Sr2Ge3S8 (space group C2/m); DFT (r2SCAN); E_form: -0.9 eV per atom
Hf2Mo (space group C2/m); SevenNet-l3i5 (machine-learned potential) (remark: doubtful: it relaxed to a cell whose proportions differ from the given one's by over 8%); lowest q = 0 optical phonon frequency ν_opt (minus sign if imaginary): 80.97 cm-1
ScMn2Al5 (space group I4/mmm), +1.6% biaxial strain in the (001) plane; PBEsol+SOC; net magnetic moment μ: 0.0 Bohr magnetons per atom
C8H10ClNO (space group P-1); r2SCAN+D3(BJ)-ATM (remark: doubtful); directional harmonic mean hole mass ⟨1/mh*⟩⁻¹: 2.408 m_0
anti-CdCl2-type Y2C, +1.5% isotropic strain within the (10-10) plane; WC; electronic density of states near the Fermi level (within about 0.2 eV): 0.933 states/eV per atom; mean Fermi speed: 2.190 10⁵ m/s
BiZnMg3CsAs2 (space group Pmm2); sX-LDA; calculated direct gap Eg,dir: 0.737 eV
AuLaCaSSe2 (space group Cmcm), pressure: 4 GPa; hybrid DFT (HSE06); calculated direct gap Eg,dir: 1.968 eV
Cd3S2Se (space group R3m); DFT (PBEsol); directional harmonic mean hole mass ⟨1/mh*⟩⁻¹: 0.249 m_0; GH: 16.53 GPa; Hill Young's modulus EH: 45.27 GPa; elastic constant C11: 81.40 GPa; elastic constant C12: 49.09 GPa